Simulation summary

Compound  Case  Method  Remark  Result
single-layer WS₂ nanosheet  one impact of a neutral 5 eV Cl atom, incident along the normal, on a line that passes 0.49 Å from S at the top and 1.42 Å from W 1.6 Å below the top, slab at 0 K  PBEsol molecular dynamics  not checked against measurements; one trajectory, not a mean  maximum depth d_max of Cl below the topmost host atom (negative above it) -1.31 Å; maximum recoil energy of any slab atom 2.60 eV
Si(100)-(2×1) surface with all dimers doubly occupied by F (one per dimer atom)  one impact of a neutral 5 eV Cl atom, incident along the normal, aimed at a point 0.1 Å from the highest Si atom, on a line that passes 0.59 Å from F 1.5 Å above the top and 0.10 Å from Si at the top, slab at 0 K  r²SCAN molecular dynamics  one trajectory, not a mean  maximum depth d_max of Cl below the topmost host atom (negative above it) -0.60 Å; minimum projectile–F distance along the trajectory 1.79 Å; minimum projectile–Si distance along the trajectory 2.00 Å; maximum recoil energy of any Si target atom 2.42 eV; maximum recoil energy of any F target atom 3.07 eV